Computed values

At the HSE06-D3//r2SCAN+rVV10 level, SiH(NMe2)3 adsorbed on fluorinated α-Al2O3(0001), with 15.3 bridging F per nm² (0.73 intact molecules per nm²) (remark: not checked against measurements) shows an electronic adsorption energy ΔE_ads, exothermic negative of -0.60 eV.

According to r2SCAN+rVV10//rev-vdW-DF2, adsorbed MoOBr on Mo(111) (remark: the same calculation in rev-vdW-DF2 missed its lab check) has an adsorbate binding energy (negative = attractive) of -7.10 eV and a formation energy w.r.t. Mo(s) + HBr(g) + H₂O(g) + H₂(g) of -3.90 eV.

According to r2SCAN+rVV10, EtI adsorbed on amorphous SiO2 with 2.1 OSiMe3 and 2.1 OH per nm² (coverage 0.69 per nm², intact) (remark: not checked against measurements; distant slab atoms move, so it may depend on the cell's size; one small patch, and a learned potential made the glass; the surface is metastable, as it has a lower form) has an electronic adsorption energy ΔE_ads, exothermic negative of -0.48 eV.

At the optB88-vdW//rev-vdW-DF2 level, adsorbed Al(acac)(CH₃)₂ on ruthenium (101̄5) (acac: acetylacetonate) (remark: the same calculation in rev-vdW-DF2 missed its lab check; some starts fell apart, so it may be short-lived) shows an adsorbate binding energy (negative = attractive) of -2.70 eV and a formation energy w.r.t. Al(s) + CH₄(g) + H₂O(g) + H₂(g) of 1.61 eV.